Relaxed structures from a DFT study of these cases:
- H in place of one Ir atom 0.6 Å below the Si-terminated IrSi(011) surface; axes b < a < c, H sits at the side of the vacancy
- H in place of one Ir atom 0.8 Å below the Si-terminated IrSi(011) surface; axes b < a < c, H sits at the side of the vacancy
- H in place of one Ir atom 3.5 Å below the Si-terminated IrSi(011) surface; axes b < a < c, H sits at the side of the vacancy

They can include metastable forms, forms that only their symmetry keeps from distorting, and reference structures, such as a clean host or a free molecule. Many lattices were held, and may come from another functional. Learned potentials proposed many of the starting structures, and made any amorphous part.

A slab (1 H, 31 Ir and 32 Si atoms), relaxed in rev-vdW-DF2 with the first 20 atoms held:
64
Lattice="9.0045 0 0 -2.1388 8.7468 0 0 0 24.1" pbc="T T F"
Si 1.628 0.965 5.5
Si 7.384 2.563 5.5
Si 5.061 5.339 5.5
Si 1.812 6.936 5.5
Ir 3.87 0.513 6.288
Ir 8.356 0.492 6.288
Ir 2.784 4.865 6.288
Ir 7.303 4.887 6.288
Ir 0.675 2.987 6.55
Ir 5.194 3.008 6.55
Ir -0.377 7.381 6.55
Ir 4.108 7.36 6.55
Si 6.166 0.937 7.338
Si 2.918 2.535 7.338
Si 0.594 5.311 7.338
Si 6.351 6.908 7.338
Si 2.835 0.018 8.418
Si 8.591 1.615 8.418
Si 6.268 4.391 8.418
Si 3.02 5.989 8.418
Ir -0.488 3.93 9.209
Ir 3.998 3.918 9.211
Ir -1.569 8.291 9.23
Ir 2.94 8.306 9.217
Ir 1.89 2.036 9.45
Ir 6.4 2.056 9.475
Ir 0.852 6.423 9.464
Ir 5.323 6.408 9.464
Si -1.409 5.96 10.247
Si 4.131 1.579 10.272
Si 1.815 4.345 10.275
Si 5.236 8.722 10.289
Si 0.861 0.628 11.348
Si 7.504 3.403 11.334
Si 4.282 4.995 11.341
Si 1.998 7.769 11.364
Ir 0.723 2.941 12.163
Ir -0.285 7.301 12.183
Ir 4.222 7.295 12.227
Ir 5.236 2.947 12.252
Ir 6.583 5.435 12.327
Ir 3.164 1.046 12.412
Ir 7.671 1.06 12.403
Ir 2.1 5.405 12.43
Si 3.002 3.337 13.14
Si 5.411 0.592 13.2
Si -0.208 4.976 13.187
Si 6.524 7.755 13.175
Si 5.632 4.062 14.329
Si -0.002 8.48 14.318
Si -0.193 2.396 14.361
Si 3.214 6.53 14.372
Ir 5.536 6.348 14.939
Ir 0.931 6.244 15.014
Ir 6.473 1.911 15.085
Ir 2.252 2.17 15.123
Ir 2.244 8.72 15.22
Ir 8.954 0.157 15.259
H 3.353 3.402 15.259
Ir 7.814 4.44 15.287
Si 4.502 8.302 15.815
Si 1.085 4.067 15.862
Si -1.229 6.814 15.875
Si 4.424 2.062 16.257

A slab (1 H, 31 Ir and 32 Si atoms), relaxed in rev-vdW-DF2 with the first 20 atoms held:
64
Lattice="9.0045 0 0 -2.1388 8.7468 0 0 0 24.1" pbc="T T F"
Si 1.628 0.965 5.5
Si 7.384 2.563 5.5
Si 5.061 5.339 5.5
Si 1.812 6.936 5.5
Ir 3.87 0.513 6.288
Ir 8.356 0.492 6.288
Ir 2.784 4.865 6.288
Ir 7.303 4.887 6.288
Ir 0.675 2.987 6.55
Ir 5.194 3.008 6.55
Ir -0.377 7.381 6.55
Ir 4.108 7.36 6.55
Si 6.166 0.937 7.338
Si 2.918 2.535 7.338
Si 0.594 5.311 7.338
Si 6.351 6.908 7.338
Si 2.835 0.018 8.418
Si 8.591 1.615 8.418
Si 6.268 4.391 8.418
Si 3.02 5.989 8.418
Ir -0.494 3.928 9.229
Ir 4.002 3.915 9.213
Ir -1.568 8.289 9.231
Ir 2.936 8.308 9.188
Ir 1.885 2.037 9.449
Ir 5.314 6.413 9.449
Ir 6.41 2.049 9.479
Ir 0.852 6.415 9.47
Si 4.141 1.578 10.257
Si 1.82 4.341 10.28
Si -1.432 5.954 10.266
Si 5.226 8.71 10.281
Si 0.854 0.635 11.345
Si 4.295 4.997 11.344
Si 2.018 7.771 11.348
Si 7.522 3.412 11.359
Ir 0.752 2.93 12.195
Ir 5.247 2.954 12.239
Ir -0.285 7.303 12.154
Ir 4.235 7.282 12.254
Ir 3.179 1.044 12.371
Ir 7.647 1.067 12.386
Ir 2.105 5.416 12.417
Ir 6.593 5.445 12.394
Si 5.39 0.578 13.189
Si 3.045 3.359 13.184
Si -0.182 4.984 13.182
Si 6.53 7.776 13.152
Si 5.635 4.071 14.316
Si -0.02 8.458 14.295
Si -0.26 2.373 14.364
Si 3.188 6.558 14.369
Ir 2.154 2.096 14.963
Ir 0.926 6.259 15.012
Ir 6.437 1.931 15.078
Ir 5.43 6.273 15.078
Ir 4.373 0.002 15.232
Ir 8.894 0.11 15.249
Ir 7.83 4.438 15.26
Si 1.146 4.051 15.751
Si 4.469 8.344 15.79
Si 4.255 2.274 15.9
Si -1.236 6.811 15.863
H 5.045 5.782 16.567

A slab (1 H, 31 Ir and 32 Si atoms), relaxed in rev-vdW-DF2 with the first 20 atoms held:
64
Lattice="9.0045 0 0 -2.1388 8.7468 0 0 0 24.1" pbc="T T F"
Si 1.628 0.965 5.5
Si 7.384 2.563 5.5
Si 5.061 5.339 5.5
Si 1.812 6.936 5.5
Ir 3.87 0.513 6.288
Ir 8.356 0.492 6.288
Ir 2.784 4.865 6.288
Ir 7.303 4.887 6.288
Ir 0.675 2.987 6.55
Ir 5.194 3.008 6.55
Ir -0.377 7.381 6.55
Ir 4.108 7.36 6.55
Si 6.166 0.937 7.338
Si 2.918 2.535 7.338
Si 0.594 5.311 7.338
Si 6.351 6.908 7.338
Si 2.835 0.018 8.418
Si 8.591 1.615 8.418
Si 6.268 4.391 8.418
Si 3.02 5.989 8.418
Ir -0.492 3.939 9.192
Ir 4.002 3.92 9.248
Ir -1.565 8.289 9.227
Ir 2.942 8.307 9.209
Ir 6.418 2.057 9.433
Ir 1.883 2.041 9.454
Ir 0.855 6.419 9.476
Ir 5.316 6.419 9.468
Si 4.15 1.58 10.234
Si -1.419 5.959 10.239
Si 1.796 4.343 10.297
Si 5.242 8.741 10.295
Si 0.863 0.633 11.349
Si 7.577 3.408 11.341
Si 4.278 5.033 11.365
Si 2 7.765 11.354
Ir 5.277 2.957 12.112
Ir 0.795 2.941 12.212
Ir -0.275 7.32 12.201
Ir 4.228 7.316 12.247
Ir 6.605 5.439 12.34
Ir 3.195 1.063 12.351
Ir 7.695 1.071 12.425
Ir 2.072 5.472 12.463
Si 3.08 3.359 13.138
Si 5.401 0.622 13.177
Si -0.193 5.018 13.205
Si 6.523 7.739 13.154
Si 5.613 4.03 14.268
Si 0.065 8.442 14.284
Si -0.255 2.388 14.37
Si 3.006 6.775 14.38
Ir 5.429 6.357 14.92
Ir 6.468 1.859 15.025
Ir 2.075 2.002 14.994
Ir 8.98 0.067 15.234
Ir 3.305 4.531 15.166
Ir 7.855 4.529 15.305
Ir 4.304 0.05 15.385
Si 1.073 4.052 15.782
Si 4.477 8.342 15.831
Si 4.3 2.469 15.863
Si -1.491 6.713 15.976
H 1.296 7.7 16.222

A slab (1 H, 31 Ir and 32 Si atoms), relaxed in rev-vdW-DF2 with the first 20 atoms held:
64
Lattice="9.0045 0 0 -2.1388 8.7468 0 0 0 24.1" pbc="T T F"
Si 1.628 0.965 5.5
Si 7.384 2.563 5.5
Si 5.061 5.339 5.5
Si 1.812 6.936 5.5
Ir 3.87 0.513 6.288
Ir 8.356 0.492 6.288
Ir 2.784 4.865 6.288
Ir 7.303 4.887 6.288
Ir 0.675 2.987 6.55
Ir 5.194 3.008 6.55
Ir -0.377 7.381 6.55
Ir 4.108 7.36 6.55
Si 6.166 0.937 7.338
Si 2.918 2.535 7.338
Si 0.594 5.311 7.338
Si 6.351 6.908 7.338
Si 2.835 0.018 8.418
Si 8.591 1.615 8.418
Si 6.268 4.391 8.418
Si 3.02 5.989 8.418
Ir -0.476 3.933 9.235
Ir -1.57 8.279 9.244
Ir 2.962 8.299 9.25
Ir 3.997 3.912 9.256
Ir 6.415 2.068 9.44
Ir 1.881 2.027 9.458
Ir 0.855 6.429 9.479
Ir 5.315 6.405 9.473
Si 4.15 1.588 10.202
Si 1.794 4.346 10.242
Si -1.419 5.97 10.208
Si 5.229 8.733 10.246
Si 0.734 0.722 11.339
Si 7.429 3.495 11.336
Si 4.167 5.115 11.349
Si 1.867 7.857 11.353
Ir 0.662 3.046 12.112
Ir 5.14 3.028 12.067
Ir -0.411 7.402 12.121
Ir 3.03 1.151 12.245
Ir 4.102 7.415 12.169
Ir 7.545 1.18 12.316
Ir 6.457 5.531 12.264
Ir 1.956 5.57 12.37
Si 2.944 3.433 13.077
Si -0.303 5.135 13.129
Si 6.394 7.839 13.103
Si 5.257 0.718 13.151
Si 5.488 4.131 14.222
Si -0.357 2.472 14.298
Si 2.888 6.849 14.341
Si -0.056 8.394 14.313
Ir 1.959 2.054 14.899
Ir 5.331 6.462 14.858
Ir 6.401 1.993 14.977
Ir 8.857 0.157 15.146
Ir 3.177 4.6 15.094
Ir 4.222 0.164 15.209
Ir 7.728 4.652 15.178
Si 0.935 4.142 15.686
Si 4.373 8.451 15.745
Si 4.184 2.543 15.782
Si -1.603 6.808 16.101
H -1.306 6.969 17.57

A slab (1 H, 31 Ir and 32 Si atoms), relaxed in rev-vdW-DF2 with the first 20 atoms held:
64
Lattice="9.0045 0 0 -2.1388 8.7468 0 0 0 24.1" pbc="T T F"
Si 1.628 0.965 5.5
Si 7.384 2.563 5.5
Si 5.061 5.339 5.5
Si 1.812 6.936 5.5
Ir 3.87 0.513 6.288
Ir 8.356 0.492 6.288
Ir 2.784 4.865 6.288
Ir 7.303 4.887 6.288
Ir 0.675 2.987 6.55
Ir 5.194 3.008 6.55
Ir -0.377 7.381 6.55
Ir 4.108 7.36 6.55
Si 6.166 0.937 7.338
Si 2.918 2.535 7.338
Si 0.594 5.311 7.338
Si 6.351 6.908 7.338
Si 2.835 0.018 8.418
Si 8.591 1.615 8.418
Si 6.268 4.391 8.418
Si 3.02 5.989 8.418
Ir -0.479 3.93 9.194
Ir -1.565 8.293 9.225
Ir 4.012 3.948 9.273
Ir 2.908 8.336 9.259
Ir 6.426 2.048 9.432
Ir 0.814 6.432 9.427
Ir 1.923 2.039 9.505
Ir 5.312 6.434 9.462
Si 4.157 1.62 10.291
Si -1.44 5.938 10.256
Si 5.258 8.738 10.299
Si 1.798 4.36 10.36
Si 0.894 0.629 11.337
Si 7.631 3.362 11.344
Si 2.113 7.387 11.264
Si 4.351 4.996 11.405
Ir 5.275 2.8 12.078
H 0.921 8.612 12.106
Ir -0.189 7.386 12.164
Ir 0.87 2.865 12.272
Ir 4.25 7.304 12.317
Ir 7.726 1.044 12.422
Ir 6.708 5.392 12.397
Ir 2.185 5.351 12.569
Si 3.153 3.102 13.133
Si 6.584 7.724 13.212
Si 5.498 0.701 13.302
Si -0.125 4.91 13.304
Si 5.699 3.911 14.313
Si -0.159 2.287 14.422
Si 3.25 6.684 14.449
Si 0.088 8.295 14.386
Ir 2.173 1.871 14.985
Ir 5.595 6.268 14.983
Ir 6.616 1.8 15.223
Ir 3.444 4.373 15.16
Ir 1.007 6.164 15.168
Ir 0.012 0.01 15.307
Ir 2.285 8.742 15.293
Ir 7.885 4.325 15.38
Si 4.395 2.34 15.877
Si 1.179 3.875 15.877
Si -1.189 6.678 15.917
Si 4.588 8.253 15.892
